DFT results

An In atom (bonded to 4 O; 3.17 Å from the defect) at interstitial H (charge -1; as H on metal; nearest metals In at 1.8 Å, Zn at 2.0 Å, Zn at 2.4 Å, Zn at 2.5 Å and In at 3.2 Å) in InGaZnO₄ (amorphous, low density, 5.24 g/cm³) was studied in r²SCAN (remark: such values missed their lab check, which had only other elements; a learned potential made the glass; usually not the lowest form at this charge), where its quadrupole coupling C_Q of ¹¹⁵In equals 309 MHz and its field-gradient asymmetry η equals 0.50.